DFT results

r²SCAN run on GaAl₃N₃As(112̄0) surface (P3m1, no. 156), 4.9-Å-thick slab finished: E_vac − E_CBM = 3.84 eV
GGA-PBEsol run on KEuSiS₄ (P2₁/m, no. 11) finished: unit-cell edge length a = 6.591 angstrom, b = 6.099 angstrom, cell parameter along the c axis = 8.767 angstrom
GGA-PBEsol run on HfZrSbAs (P3̄m1, no. 164) finished: B0 = 120 GPa
r²SCAN run on Ru3Pt5 (P4/mmm) finished: unit-cell edge length a = 2.723 angstrom, cell parameter along the c axis = 15.74 angstrom, mass density = 18.18 g/cc, average nearest-neighbor distance = 2.705 angstrom, shortest interatomic distance = 2.703 angstrom
HSE run on barium strontium titanium oxide Ba₅SrTi₄O₁₄ (Amm2, no. 38) finished: mass density = 5.914 g/cc, average nearest-neighbor distance = 2.155 angstrom, unit-cell edge length a = 5.623 angstrom, b = 5.623 angstrom, cell parameter along the c axis = 21.13 angstrom, mean nearest-neighbour (NN) distance of strontium for a coordination number of 9 = 2.732 angstrom
r²SCAN run on yttrium nickel silicide YNiSi (I4₁md, no. 109), point defect Co_Ni, on 1 of 10 sublattice sites finished: density of electronic states g(E) within roughly 0.4 eV on either side of the Fermi level = 0.687 states/eV per atom
HSE run on Al₃As₂Sb(101̄0) surface (P6₃mc, no. 186), 10.7-Å-thick slab finished: computed minimum direct band gap = 1.463 eV
GGA-PBEsol run on Ta2WMo (F-43m), neutral Mo vacancy, 32-atom cell, from the pure elements finished: defect formation energy = 4.55 eV
DFT-LDA run on hafnium tantalum carbide HfTaC₂ (P4/nmm, no. 129), (100) surface plane, 9.6-Å-thick slab finished: density of electronic states g(E) within roughly 0.2 eV on either side of the Fermi level = 0.361 states/eV per atom
r²SCAN run on copper rhodium fluoride CuRhF₆ (P3̄1c, no. 163), point defect Rh_Cu×, 48-atom supercell finished: net μ_spin per cell = 10 Bohr magnetons, largest atomic spin magnetic moment = 0.995 Bohr magnetons
rMGGAC run on Nb2W3Si3C8 (P3m1) finished: density of electronic states g(E) within roughly 0.4 eV on either side of the Fermi level = 0.425 states/eV per atom
r²SCAN run on intermetallic Mg₃Y₃RhPd₂(101̄0) surface (P6̄2m, no. 189), 19.0-Å-thick slab finished: average nearest-neighbor distance = 2.808 angstrom, slab thickness between the outermost nuclei = 17.65 angstrom, shortest interatomic distance = 2.683 angstrom
PET-MAD-S 1.6 (machine-learned potential) run on Sr₃SiCl₂(010) surface (Immm, no. 71), 13.2-Å-thick slab finished: surface energy γ = 0.22 J/m²
r²SCAN run on Ga₂BAs₂Sb(100) surface (Imm2, no. 44), 5.8-Å-thick slab finished: surface energy γ = 0.79 J/m²
GGA-PBEsol run on strontium palladium phosphide SrPdP (I4₁md, no. 109), (100) surface plane, 6.3-Å-thick slab finished: density of electronic states g(E) within roughly 0.2 eV on either side of the Fermi level = 0.707 states/eV per atom
rVV10 run on Pb₄Sn₂S₅Se (Pm, no. 6), point defect P_S (site 1 of 5), on 1 of 20 sublattice sites finished: unit-cell edge length a = 6.091 angstrom, b = 4.247 angstrom, cell parameter along the c axis = 12.72 angstrom, avg. dopant–NN distance (6 neighbors) = 2.935 angstrom, change in average atomic volume = -0.060 %